Simulation summary

Compound, Case, Method, Remark, Result
"In-Ga-Zn oxide (amorphous, 3:2:1 metal atomic ratio)", "O atom (bonded to 2 In and 1 Ga; 3.15 Å from the defect) at interstitial H (charge -1; as a hydroxyl; nearest metals Ga at 2.5 Å, Ga at 2.6 Å, Ga at 2.6 Å, In at 2.8 Å and In at 2.8 Å)", HSE06 on r²SCAN geometries, "such values missed their lab check; a learned potential made the glass; it may ionize in a larger cell; metals trap two of the electrons, and in HSE06 such forms are almost never as stable as charge +1; includes a lasting rearrangement of the glass", nuclear quadrupole coupling constant C_Q of ¹⁷O 5.30 MHz
"In-Ga-Zn oxide (amorphous, 1:4:1 metal atomic ratio)", "Ga atom (bonded to 5 O; 2.98 Å from the defect) at interstitial H (charge -1; as H on metal; nearest metals Ga at 1.6 Å, Zn at 1.8 Å, Ga at 2.8 Å, Ga at 2.9 Å and Ga at 3.0 Å)", LAK on r²SCAN geometries, such values missed their lab check; a learned potential made the glass; usually not the lowest form at this charge, ⁷¹Ga quadrupolar coupling constant C_Q -8.7 MHz
amorphous Ta2O5 with 4.7 OH groups/nm², "Al atom (in AlCl2; bonded to 2 Cl, and to 3 O of the surface) of the adsorbed product of the step O-H* + AlCl3 → O-AlCl2* + HCl, coverage 0.79 per nm²", r²SCAN ΔSCF on r²SCAN+rVV10 geometries, "not checked against measurements; one small patch, and a learned potential made the glass; the surface is metastable, as it has a lower form; the product may have lower forms", Al 2p3/2 chemical shift referenced to the aluminum atom bonded to 3 Cl in the free AlCl3 molecule -3.43 eV; Al 2p3/2 initial-state shift vs. Al bound to 3 Cl in AlCl3(g) -2.26 eV; screening term in ΔEB(Al 2p3/2) relative to Al bound to 3 Cl in AlCl3(g) -1.17 eV
bare aluminum (111) substrate, "band of the Hf-N stretch of N bonded to two C and Hf (mixed with the rock of CH3 bonded to N; 2 modes per cell) at the reacting site after the step Hf(NMe2)4 → Hf(NMe2)3* + NMe2*, 1.1 nm² cell", r²SCAN+rVV10, the product may have lower forms, mean bond distance of the stretching bonds 2.028 angstrom; longitudinal Cartesian force constant between the bonded atoms 17.1 eV/Å²; portion of the band attributable to the stated motion 42 %